formula, space group, method, remark, energy of mixing from ZrPb2 and HfPb2 in the Cmcm structure [meV/atom]
Pb4ZrHf, #2, vdW-DF-cx, doubtful: it includes the strain energy of another functional's geometry, 0.159